{"formula": "baddeleyite-type HfO2", "case": "La–Al defect pair (LaHf–AlHf), charge -1, spin 1/2, about C1 symmetry, nucleus: O with 1 O at 2.11 Å and 3 Hf at 2.12 to 2.15 Å, 2.11 Å from the atom with the most spin", "xc": "r2SCAN on HSE06 geometries", "remark": "this charge is never the stable one", "¹⁷O NQCC [MHz]": -6.19, "∫(ρ↑ − ρ↓) dV over the atom's Voronoi cell [electrons]": 0.464}